DFT results

Task: estimate the GGA-PBE result for SnCdTe2 (R-3m).
Answer: lattice constant a 4.436 Å, lattice constant c 21.45 Å, density 6.626 g/cm³, mean distance to the nearest neighbour 3.099 Å and shortest distance between two atoms 3.073 Å